First-principles data

crystal; space group; system; theory; ionization potential [eV]; experiment
YScN₂; #123; (110) slab, slab thickness = 4.7 Å; DFT-PBE; 2.75; -
scheelite-type PWO; #88; (001) slab, slab thickness = 11.6 Å; DFT (LDA); 7.13; -
2H-Si₀.₅Ge₀.₅; -; (101̄0) slab, 16.9 Å film with H-terminated surfaces; DFT-PBEsol; 4.26; -
Y₂Sc₂InN₅; #139; (110) slab, slab thickness = 9.5 Å; DFT-PBE; 3.49; -
beta-Ag2Te; P21/c; (010) surface, 4.5 Å film; DFT-PBE; 4.28; -
B1 aluminum nitride; -; (001) slab, slab thickness = 10.1 Å; DFT-PBE; 4.81; AlN (P63mc): ionisation energy = 9.5 eV (air-exposed epitaxial film, unchanged after sputter and anneal, synchrotron ARUPS)
Cd2SSe; P3m1; (11-20) surface, 4.2 Å film; HSE06@PBE; 6.62; -
cubic rubidium borohydride; #216; (001) slab, slab thickness = 7.0 Å; DFT-PBEsol; 6.44; -
gallium selenide; -; isolated sheet; DFT-PBE; 5.83; -
Nowotny–Juza LiMgAs; -; (110) slab, slab thickness = 6.6 Å; DFT-PBE; 4.59; -
ferroelectric LiNbO3; R3c; (11-20) surface, 5.1 Å film; DFT-PBE; 6.31; -
zinc sulphide; -; film, in (101̄0) orientation,, thickness ≈ 13 Å, Se substituted for the outermost S; HSE06@PBE; 6.25; -